H<sub>2</sub>HgNCl (#51), neutral hydrogen self-interstitial, 40-atom cell, μ<sub>i</sub> = μ<sub>i</sub>(pure element); rVV10; defect formation energy 0.48 eV
LaTa6Sn6 (P6/mmm), neutral Ta vacancy, 26-atom cell, from the pure elements; r2SCAN+SOC; defect formation energy 2.22 eV
ordered TiMo<sub>4</sub>Ge<sub>1.5</sub>Si<sub>1.5</sub> (#1), neutral germanium monovacancy (next to 2 Ge and 8 Mo), 32-atom cell, μ<sub>i</sub> = μ<sub>i</sub>(pure element); HSE (remark: doubtful: it includes the strain energy of another functional's geometry); defect formation energy 0.95 eV
ordered Hf<sub>0.25</sub>Zr<sub>0.75</sub>Bi (#59), neutral antisite zirconium on the hafnium sublattice, 32-atom cell, μ<sub>i</sub> = μ<sub>i</sub>(pure element); BEEF-vdW (remark: doubtful: it includes the strain energy of another functional's geometry); defect formation energy -0.39 eV